With r2SCAN, we obtain for BaSr3 [Pmmm] a mean Bader basin volume V_Bader of Ba of 53.9 Å^3 and a mean Bader basin volume V_Bader of Sr of 60.8 Å^3. With r2SCAN, we obtain for HoNi5Si3 [Pnma] a mean Bader basin volume V_Bader of Ho of 14.4 Å^3, a mean Bader basin volume V_Bader of Ni of 12.4 Å^3 and a mean Bader basin volume V_Bader of Si of 12.6 Å^3. With r2SCAN, we obtain for AgAl [R-3m] a mean Bader basin volume V_Bader of Ag of 18.8 Å^3 and a mean Bader basin volume V_Bader of Al of 14.3 Å^3. With r2SCAN, we obtain for CaPtGeO6 [P-31c] a mean Bader basin volume V_Bader of Ca of 12.2 Å^3, a mean Bader basin volume V_Bader of Pt of 11.6 Å^3, a mean Bader basin volume V_Bader of Ge of 6.1 Å^3 and a mean Bader basin volume V_Bader of O of 13.7 Å^3. With r2SCAN, we obtain for Ce2OsRhAs2O2 [P-4m2] a mean Bader basin volume V_Bader of Ce of 18.2 Å^3, a mean Bader basin volume V_Bader of Os of 19.7 Å^3, a mean Bader basin volume V_Bader of Rh of 17.4 Å^3, a mean Bader basin volume V_Bader of As of 19.9 Å^3 and a mean Bader basin volume V_Bader of O of 12.7 Å^3. Calculations on tetragonal double perovskite Cs2AgAuCl6 with r2SCAN+rVV10 yield a mean Bader basin volume V_Bader of Cs of 37.1 Å^3, a mean Bader basin volume V_Bader of Ag of 17.5 Å^3, a mean Bader basin volume V_Bader of Au of 18.6 Å^3 and a mean Bader basin volume V_Bader of Cl of 29.0 Å^3. Calculations on BaSrRh4Sn2 [P-6m2] with r2SCAN yield a mean Bader basin volume V_Bader of Ba of 28.9 Å^3, a mean Bader basin volume V_Bader of Sr of 20.5 Å^3, a mean Bader basin volume V_Bader of Rh of 23.7 Å^3 and a mean Bader basin volume V_Bader of Sn of 25.4 Å^3. Calculations on Y3Sc2Mg2 [Cmmm] with r2SCAN yield a mean Bader basin volume V_Bader of Y of 25.8 Å^3, a mean Bader basin volume V_Bader of Sc of 27.7 Å^3 and a mean Bader basin volume V_Bader of Mg of 30.2 Å^3.